formula & system & theory & force pulling the Ti back (at 10.02 fs) [eV/Å] & force pulling the Ti back (at 21.41 fs) [eV/Å] & force pulling the Ti back (at 34.43 fs) [eV/Å] & force pulling the Ti back (at 47.39 fs) [eV/Å] & force pulling the Ti back (at 67.04 fs) [eV/Å] & force pulling the Ti back (at 86.69 fs) [eV/Å] \\
\hline
initially bare TiN(100), then modified (N replaced by O: 8.4 per nm²) & recoil ejection of Ti from the surface, kick along the outward normal to the Ti atom, which has 2 Ti-N and 3 Ti-O bonds to the surface and lies 0.36 Å below the highest atom, 0.71 nm² cell at 0 K, one trajectory after a recoil of 6.922 eV & r²SCAN molecular dynamics & 2.10 & 2.49 & 2.65 & 2.05 & 1.18 & 0.70 \\